Simulation summary

| crystal | system | method | remark | final-state (screening) part of the Zn 2p3/2 shift (relative to the substrate's own line) [eV] |
|---|---|---|---|---|
| hydroxylated w-ZnO(0001) with a bridging OH coverage of 5.6 nm⁻² | surface Zn atom (bonded to 4 O; 1.3 Å below the adsorbate-free surface's top heavy atom) beside intact adsorbed SiMe3(NMe2), θ = 0.92 nm⁻² | r²SCAN ΔSCF on r²SCAN+rVV10 geometries | its lab check passed, but had no case like this; the slab has an unscreened polarization field; a bond of the surface opens | 0.16 |